Simulation summary

Calculations on a Cl atom (in Cl4Ta; bonded to Ta; one of 4 alike) of the adsorbed product of the step N-H* + TaCl5 → N-TaCl4* + HCl on NH2- and NH-covered beta-phase Si3N4(0001) (6.0 and 6.0 per nm², respectively) (coverage 0.67 per nm²) with r2SCAN+rVV10 (remark: the product may have lower forms) yield a bond distance R(Cl–Ta) of 2.35 Å and a height along the surface normal, measured from the adsorbate-free slab's topmost heavy atom of 2.6 Å.